Computed values

| formula | space group | system | method | strain energy [meV/atom] | average of the two in-plane principal stresses (tension taken as positive) [GPa] |
|---|---|---|---|---|---|
| Ga2Al2NP3 | Cm | +2% biaxial strain in the (100) plane | GFN1-xTB (tight binding) | 7.533 | 2.994 |